Simulation summary

r2SCAN predicts that a neutral missing boron atom (v_{B}) in CrB4 (#71) (B-rich growth conditions) has an energy of formation of 2.77 eV.
r2SCAN predicts that a neutral missing germanium atom (v_{Ge}) in Al6Ge5 (#167) (Wyckoff position 18e at (0.35, 0, 0.25), Ge-rich limit) has an energy of formation of 2.08 eV.
r2SCAN gives a neutral Mg vacancy in Mg2Ir5GeB2 (P4/mbm) (Mg-rich) an energy of formation of 2.55 eV.
r2SCAN predicts that a neutral Rh vacancy in La3RhIn5 (P-62m) (Rh-rich) has an energy of formation of 1.93 eV.
r2SCAN predicts that a neutral missing silicon atom (v_{Si}) in tetragonal SiS2 (Si-rich growth conditions) has an energy of formation of 4.48 eV.
r2SCAN predicts that a neutral missing calcium atom (v_{Ca}) in CaAuIn (#62) (Ca-rich growth conditions) has an energy of formation of 2.50 eV.
r²SCAN+rVV10 gives a neutral Ga vacancy in defect chalcopyrite ZnGa2Te4 (I-4) (site 2c at 0 0.5 0.25, Ga-rich) an energy of formation of 2.33 eV.
r2SCAN predicts that a neutral missing boron atom (v_{B}) in stillwellite-type BaBPO5 (B-rich growth conditions) has an energy of formation of 9.19 eV.
r²SCAN+rVV10 gives a neutral As vacancy in gray As (R-3m) (As-rich) an energy of formation of 1.32 eV.
r2SCAN gives a neutral missing manganese atom (v_{Mn}) in MoCr2MnAl2 (#99) (Mn-rich growth conditions) an energy of formation of 1.89 eV.
r2SCAN gives a neutral Hf vacancy in Hf3GeO8 (P-43m) (Hf-rich) an energy of formation of 16.29 eV.
r2SCAN gives a neutral missing lanthanum atom (v_{La}) in LaCo5P3 (#63) (La-rich growth conditions) an energy of formation of 4.56 eV.
r2SCAN predicts that a neutral missing nitrogen atom (v_{N}) in sinoite (Si2ON2) (N-rich growth conditions) has an energy of formation of 5.92 eV.
r²SCAN+rVV10 predicts that a neutral Ba vacancy in BaS2 (C2/c) (Ba-rich) has an energy of formation of 7.02 eV.
r2SCAN predicts that a neutral P vacancy in PdP3 (Im-3) (P-rich) has an energy of formation of 1.45 eV.
r2SCAN predicts that a neutral missing rhodium atom (v_{Rh}) in Sr3ScRhO6 (#167) (Rh-rich growth conditions) has an energy of formation of 3.55 eV.
r2SCAN gives a neutral B vacancy in YRh3B2 (P6/mmm) (B-rich) an energy of formation of 0.76 eV.
r2SCAN predicts that a neutral missing bismuth atom (v_{Bi}) in orthorhombic BiTaO4 (Bi-rich growth conditions) has an energy of formation of 6.95 eV.
r²SCAN+rVV10 gives a neutral missing selenium atom (v_{Se}) in WSeS (#187) (Se-rich growth conditions) an energy of formation of 2.66 eV.
r2SCAN gives a neutral missing ruthenium atom (v_{Ru}) in MoRu7 (#187) (Wyckoff 3j, x = 0.5, y = 0.5, z = 0, ruthenium-rich growth) an energy of formation of 2.81 eV.
r²SCAN+rVV10 gives a neutral missing tellurium atom (v_{Te}) in Hf2Te3 (#148) (Te-rich growth conditions) an energy of formation of 4.09 eV.
r2SCAN predicts that a neutral Ti vacancy in Sc2TiRh5B2 (P4/mbm) (Ti-rich) has an energy of formation of 2.97 eV.
r2SCAN predicts that a neutral missing nitrogen atom (v_{N}) in InTi4N3 (#194) (2a position, fractional coordinates 0, 0, 0, nitrogen-rich environment) has an energy of formation of 3.43 eV.
r2SCAN predicts that a neutral missing titanium atom (v_{Ti}) in TiTa3C4 (#221) (Ti-rich growth conditions) has an energy of formation of 4.95 eV.